Computed values

ωB97X-D3(BJ) predicts that the TS of the silylation NbF5(g) + Si2H6(g) → Nb(SiH3)F4(g) + SiH3F(g) (on the singlet surface) has a Si-F distance (forming bond) of 1.70 angstrom and a Si–F Mayer bond order (forming bond) of 0.77. HSE06 (partly with r²SCAN force constants) + T-matrix and Boltzmann transport predicts that the Zn interstitial (Zn_i) in BN (space group F-43m) (+2 charge state, 1 × 10²⁰ defects per cm³, at 300 K within the relaxation time approximation, excluding scattering by free carriers) (remark: the same calculation in r2SCAN missed its lab check on dopants that give free carriers; the defect's scattering is probably a little low; from a small supercell, whose images affect the defect strongly) has an upper cutoff frequency for 50% of the cumulative phonon thermal conductivity of 9.4 THz and a Λ_ph at 50% cumulative κ_ph of 110 nm. rev-vdW-DF2 predicts that the reaction Ti(NH2)Cl3* → TiCl3* + NH2* on N/Ti-terminated TiN(100) has a length of the breaking Ti-N bond in the transition state of 4.20 angstrom, a rigid-slab imaginary frequency at the first-order saddle point, given as a positive number of 77 cm^-1, a net QTAIM charge on the adsorbate in the transition state of -0.92 e and a zero-point energy contribution to the forward activation barrier of -0.06 eV. transition-state theory on optB88-vdW//r²SCAN+rVV10 predicts that tetrakis(ethylmethylamido)hafnium adsorbed on Cu (100), bare (1.01 nm² of surface per supercell) (remark: not checked against measurements; crowded by its periodic images) has an Arrhenius parameter E_a of molecular desorption at 250 °C of 1.75 eV, a log10 of the first-order rate constant for molecular desorption in s⁻¹ at 150 °C of 1.8, a log10 of the first-order rate constant for molecular desorption in s⁻¹ at 250 °C of 5.8, a log10 of the first-order rate constant for molecular desorption in s⁻¹ at 350 °C of 8.5 and a log10 of the first-order rate constant for molecular desorption in s⁻¹ at 450 °C of 10.4. transition-state theory on r²SCAN+rVV10 gives the reaction O-H* + MoO2Cl2 → O-MoO2Cl* + HCl at a full inhibitor layer of pinacolborane (bound by HBpin + H* → BC6H12O2* + H2; 2.8 per nm²), less one molecule per cell, on amorphous SiO2 surface with an OH density of 4.1 nm⁻² (10 Pa gas pressure, 1.45 nm² cell) (remark: not checked against measurements; one patch of a glass that a learned potential made; the slab has a lower form; with estimated vibrations) a log₁₀ of the net reaction rate per surface site (s⁻¹) at 250 °C, side reactions ignored of -0.8, a log₁₀ of the net reaction rate per surface site (s⁻¹) at 400 °C, side reactions ignored of -0.8 and a log₁₀ of the net reaction rate per surface site (s⁻¹) at 550 °C, side reactions ignored of -0.8. PW6B95-D3(BJ)//ωB97X-V gives gaseous NiH(NH2)Cl2 (remark: spin-contaminated; a species has a lower, rearranged form) an E_T − E_S of 16.0 kJ mol⁻¹. GGA-PBEsol predicts that a substitutional Cr impurity at the B site (Cr_B) in cubic BAs (q = +1, spin state 2S = 2) (remark: from a small supercell, whose images affect the defect strongly) has an isotropic on-site force constant of Cr of 16.8 eV/Å². r²SCAN+rVV10 gives polar orthorhombic (Pca21) HfO2 with Ce on 6.25% of the cation sites ((001) film at +2% biaxial strain, one quasi-random Hf30Ce2O64 cell) an average Born effective charge of Ce of 5.43 e, an average Born effective charge of Hf of 5.23 e and an average Born effective charge of O of -2.62 e. RPBE//rev-vdW-DF2 gives CHCHO* + O* → CHCO* + OH* on Mo(111) (remark: not checked against measurements) a surface reaction energy ΔE, each adsorbate in its own cell of 0.19 eV. r²SCAN predicts that an O self-interstitial (O_i) in cassiterite (SnO2) (charge +1, C1 but nearly C2 symmetry, local vibrational mode: the highest of 2, mainly a stretch of O-O) has a fraction of the mode's kinetic energy localized on the defect's O atom of 0.50, a squared amplitude of the normalized mass-weighted eigenvector on one O atom at a distance of 1.33 Å from the defect O of 0.50 and an angle of the mode eigenvector to the crystallographic c axis at the defect's oxygen atom of 33 degrees. RPBE predicts that GaAs (space group F-43m) ((111)[11-2] shear superimposed on a constant hydrostatic tensile stress of 2 GPa, other stress components relaxed, stress and strain relative to the hydrostatic state) (remark: not checked against measurements; another distortion may set in much earlier) has a theoretical strength in shear τ_th (first local maximum of the Cauchy stress) of 5.41 GPa and an engineering shear strain γ at the ideal shear strength of 35 %. r²SCAN with HSE06 band edges gives a substitutional Ta impurity at the Ti site (Ta_Ti) in tetragonal PbTiO3 (space group P4mm) (remark: a further charge may be stable; this method missed its lab check) a highest stable charge state of 1 e and a lower limit of the stable charge states of 0.00 e. HSE06 on r²SCAN geometries predicts that an O atom (bonded to 1 In, 1 Ga and 1 Zn at 1.84 to 2.04 Å) in low-density amorphous InGaZnO4 (5.53 g/cm³) (sample 7, generated by quenching, no defect introduced) (remark: such values missed their lab check; a learned potential made the glass) has a ¹⁷O quadrupole coupling C_Q (eQV_zz/h) of 5.90 MHz. HSE06 ΔSCF on r²SCAN+rVV10 geometries gives a C atom (in C5H9O2; bonded to 2 C and O) of reacted acetylacetone (enol) (turned into C5H9O2 (with H from the slab, on Si)) on Si(100)-(2×1) with the dangling bond of every dimer atom saturated by one H (adsorbed at an areal density of 0.85/nm²) (remark: not checked against measurements; other products may be lower) a C 1s binding energy shift vs. gas-phase acetylacetone (reference C bonded to O and 2 C, bond lengths to non-H atoms 1.31, 1.38 and 1.49 Å) of -2.30 eV. r²SCAN predicts that an added nitrogen atom in amorphous TiSi (in one cell, at the most stable site, with nearby atoms Si 1.84, Ti 2.01, Ti 2.05, Ti 2.13, Ti 2.18, Ti 2.51 Å away, without zero-point energy) (remark: not checked against measurements; a site's energy may be too low, if the glass itself settled; a learned potential made the glass) has a solution energy per atom at the most stable site relative to N2 gas of -2.00 eV. rev-vdW-DF2 predicts that atomic O adsorbed on Ir(111) precovered with 1.9 (EtCp) per nm² (1.61 nm² cell) (remark: this method missed its lab check on clean surfaces) has a formation energy relative to H2O(g) and H2(g) of 0.42 eV.